First-principles data

Crystal & System & Method & Remark & Result \\
\hline
aqueous equilibrium HI ⇌ I⁻ + H⁺ & - & DLPNO-CCSD(T)/CBS//B3LYP-D4 plus ωB97M-V/SMD solvation with no outer waters and a literature proton hydration energy & the same calculation in ωB97M-V/SMD missed its lab check; the method's mean absolute error on like measurements is 3.2 log units & pK_a at 25 °C -7.2 \\
loss of H⁺ from [Cu(H₂O)₆]²⁺ to form [Cu(OH)(H₂O)₅]⁺ in aqueous solution & - & ωB97M-V/C-PCM//B3LYP-D4 with no outer waters and a literature proton hydration energy & the same calculation in ωB97M-V/SMD missed its lab check & pK_a at 25 °C 1.2 \\
dissociation equilibrium [Zr(OH)₂(H₂O)₆]²⁺ ⇄ H⁺ + [Zr(OH)₃(H₂O)₃]⁺ + 2 H₂O in aqueous medium & - & PBE0-D3(BJ)/SMD//B3LYP-D4 with no outer waters and a literature proton hydration energy & the same calculation in ωB97M-V/SMD missed its lab check; the method's mean absolute error on like measurements is 4.1 log units & pK_a at 25 °C -4.9 \\
the aqueous equilibrium [WO2(C2H3O2)(OH)2(H2O)]⁻ ⇌ [WO2(C2H3O2)(OH)3]²⁻ + H⁺ & ligand, in any protonation state: acetate & LC-ωPBE-D3(BJ)/SMD//B3LYP-D4 with no outer waters and a literature proton hydration energy & the same calculation in ωB97M-V/SMD missed its lab check; the method's mean absolute error on like measurements is 4.1 log units & pK_a at 25 °C 12.9 \\
reaction [MoO₃(OH)]⁻(aq) ⇌ [MoO₄]²⁻(aq) + H⁺(aq) & - & DLPNO-CCSD(T)/CBS//B3LYP-D4 plus ωB97M-V/SMD solvation with no outer waters and a literature proton hydration energy & the same calculation in ωB97M-V/SMD missed its lab check; the method's mean absolute error on like measurements is 4.4 log units & pK_a at 25 °C 12.2 \\
the aqueous equilibrium [Ca(HO2)(H2O)6]⁺ ⇌ [Ca(HO2)(OH)(H2O)5] + H⁺ & ligand, in any protonation state: peroxide & r2SCAN-D4/SMD//B3LYP-D4 with no outer waters and a literature proton hydration energy & the same calculation in ωB97M-V/SMD missed its lab check; the method's mean absolute error on like measurements is 4.0 log units & pK_a at 25 °C 16.3 \\
the aqueous equilibrium [Cd(H2O)7]²⁺ ⇌ [Cd(OH)(H2O)5]⁺ + H2O + H⁺ & - & PBE0-D3(BJ)/SMD//B3LYP-D4 with 12 explicit outer waters & the same calculation in ωB97M-V/SMD missed its lab check; the method's mean absolute error on like measurements is 2.2 log units & pK_a at 25 °C 4.4 \\
dissociation of aqueous [NbO(OH)₃(H₂O)₂] into H⁺ and [NbO(OH)₄(H₂O)]⁻ & - & ωB97M-V/SMD//B3LYP-D4 with no outer waters and a literature proton hydration energy & this method missed its lab check; the method's mean absolute error on like measurements is 4.1 log units & pK_a at 25 °C 6.1; standard reaction Gibbs energy at 25 °C 34.9 kJ mol⁻¹ \\
dissociation equilibrium [Bi(H₂PO₄)(H₂O)₇]²⁺ ⇄ H⁺ + [Bi(H₂PO₄)(OH)(H₂O)₄]⁺ + 2 H₂O in aqueous medium & ligand, in any protonation state: phosphate & r2SCAN-D4/SMD//B3LYP-D4 with no outer waters and a literature proton hydration energy & the same calculation in ωB97M-V/SMD missed its lab check; the method's mean absolute error on like measurements is 4.0 log units & pK_a at 25 °C -2.1 \\
the aqueous equilibrium [Al(C2H3O2)(H2O)5]²⁺ ⇌ [Al(C2H3O2)(OH)(H2O)4]⁺ + H⁺ & ligand, in any protonation state: acetate & PBE0-D3(BJ)/SMD//B3LYP-D4 with 12 explicit outer waters & the same calculation in ωB97M-V/SMD missed its lab check; the method's mean absolute error on like measurements is 2.2 log units & pK_a at 25 °C 2.4 \\
H⁺ release from aqueous [Bi(OH)₂(H₂O)₄]⁺ yielding dissolved [Bi(OH)₃] plus 3 H₂O & - & LC-ωPBE-D3(BJ)/SMD//B3LYP-D4 with no outer waters and a literature proton hydration energy & the same calculation in ωB97M-V/SMD missed its lab check; the method's mean absolute error on like measurements is 4.1 log units & pK_a at 25 °C -0.7 \\
aqueous acid–base equilibrium C₃H₅N₂⁺ ⇌ H⁺ + C₃H₄N₂ & ligand, in any protonation state: pyrazole & DLPNO-CCSD(T)/CBS//B3LYP-D4 plus ωB97M-V/SMD solvation with no outer waters and a literature proton hydration energy & the same calculation in ωB97M-V/SMD missed its lab check; the method's mean absolute error on like measurements is 3.2 log units & pK_a at 25 °C -0.2 \\